| crystal | space group | theory | result |
|---|---|---|---|
| orthorhombic Y3Al3Sn2 | Cmcm, #63 | DFT (r2SCAN) | elastic constant C44 37.6 GPa; elastic constant C55 61.7 GPa; elastic constant C66 45.2 GPa |
| Ca2NiWO6 | P21/c | r2SCAN+U | elastic constant C44 96.7 GPa; elastic constant C55 79.3 GPa; elastic constant C66 73.1 GPa; elastic constant C15 3.4 GPa; elastic constant C25 -3.8 GPa; elastic constant C35 9.3 GPa |
| cubic Y12Co6Ni | Im-3, #204 | DFT (r2SCAN) | elastic constant C11 74.7 GPa; elastic constant C12 39.3 GPa; elastic constant C44 25.3 GPa |
| hexagonal ScMgCu2 | P6_3/mmc, #194 | DFT (r2SCAN) | elastic constant C11 134 GPa; elastic constant C12 62.8 GPa; elastic constant C13 56.3 GPa; elastic constant C33 159 GPa; elastic constant C44 33.1 GPa |
| Y2Ni4IrGe3 | P-4m2 | DFT (r2SCAN) | elastic constant C11 199 GPa; elastic constant C12 95.3 GPa; elastic constant C13 137 GPa; elastic constant C33 201 GPa; elastic constant C44 50.6 GPa; elastic constant C66 43.8 GPa |
| orthorhombic Y3Zn8 | Immm, #71 | DFT (r2SCAN) | elastic constant C11 81.1 GPa; elastic constant C12 57.6 GPa; elastic constant C13 71.7 GPa; elastic constant C22 144 GPa; elastic constant C23 50.1 GPa; elastic constant C33 134 GPa |
| orthorhombic Ba2TiS4 | Pnma, #62 | r2SCAN+rVV10 | elastic constant C44 7.0 GPa; elastic constant C55 19.3 GPa; elastic constant C66 21.9 GPa |
| triclinic C14H14O3 | P-1, #2 | r2SCAN+rVV10 | elastic constant C44 5.0 GPa; elastic constant C55 5.0 GPa; elastic constant C66 5.6 GPa; elastic constant C14 1.0 GPa; elastic constant C15 2.1 GPa; elastic constant C16 -0.6 GPa |
| SmFe4P12 | Im-3 | DFT (r2SCAN) | elastic constant C11 347 GPa; elastic constant C12 75.2 GPa; elastic constant C44 124 GPa |
| monoclinic LiNO2·H2O | P2_1/c, #14 | r2SCAN+rVV10 | elastic constant C44 11.2 GPa; elastic constant C55 3.9 GPa; elastic constant C66 5.4 GPa; elastic constant C15 -2.2 GPa; elastic constant C25 -3.4 GPa; elastic constant C35 -8.4 GPa |
| Sc2InTe4 | Cmcm | r2SCAN+rVV10 | elastic constant C44 23.0 GPa; elastic constant C55 9.3 GPa; elastic constant C66 29.8 GPa |
| monoclinic Au2GaTe3 | Cc, #9 | r2SCAN+rVV10 | elastic constant C44 9.5 GPa; elastic constant C55 13.8 GPa; elastic constant C66 17.6 GPa; elastic constant C15 7.3 GPa; elastic constant C25 -6.6 GPa; elastic constant C35 -1.2 GPa |
| rhombohedral potassium hexafluoroosmate(V) (KOsF6) | R-3, #148 | DFT (r2SCAN) | elastic constant C15 -0.3 GPa |
| triclinic Mn(PO4)F | P-1, #2 | r2SCAN+U | elastic constant C45 21.2 GPa; elastic constant C46 -10.8 GPa; elastic constant C56 -10.7 GPa |
| orthorhombic In2WO6 | P2_12_12_1, #19 | DFT (r2SCAN) | elastic constant C11 208 GPa; elastic constant C12 127 GPa; elastic constant C13 129 GPa; elastic constant C22 266 GPa; elastic constant C23 123 GPa; elastic constant C33 270 GPa |
| La2Pd3Ge5 | Ibam | DFT (r2SCAN) | elastic constant C11 175 GPa; elastic constant C12 86.6 GPa; elastic constant C13 74.6 GPa; elastic constant C22 159 GPa; elastic constant C23 74.3 GPa; elastic constant C33 154 GPa |
| La2RuAgC | P4/mmm | DFT (r2SCAN) | elastic constant C11 167 GPa; elastic constant C12 39.0 GPa; elastic constant C13 40.3 GPa; elastic constant C33 324 GPa; elastic constant C44 17.6 GPa; elastic constant C66 25.1 GPa |
| triclinic CdGe2O5 | P-1, #2 | DFT (r2SCAN) | elastic constant C11 256 GPa; elastic constant C12 110 GPa; elastic constant C13 101 GPa; elastic constant C22 245 GPa; elastic constant C23 104 GPa; elastic constant C33 280 GPa |
| monoclinic Cr3Pd7 | C2/m, #12 | DFT (r2SCAN) | elastic constant C11 253 GPa; elastic constant C12 134 GPa; elastic constant C13 97.4 GPa; elastic constant C22 216 GPa; elastic constant C23 135 GPa; elastic constant C33 257 GPa |
| monoclinic Sr2CdTeO6 | P2_1/c, #14 | DFT (r2SCAN) | elastic constant C46 -3.7 GPa |
| topaz-type Al2GeO4F2 | - | DFT (r2SCAN) | elastic constant C44 109 GPa; elastic constant C55 101 GPa; elastic constant C66 93.8 GPa |
| KBPO4F | Cc | DFT (r2SCAN) | elastic constant C46 -0.3 GPa |
| triclinic ordered PbZr0.75Ti0.25O3 | P1, #1 | DFT (r2SCAN) | elastic constant C11 198 GPa; elastic constant C12 43.4 GPa; elastic constant C13 58.2 GPa; elastic constant C22 130 GPa; elastic constant C23 39.6 GPa; elastic constant C33 200 GPa |
| monoclinic Pd5P2 | C2/c, #15 | DFT (r2SCAN) | elastic constant C46 10.4 GPa |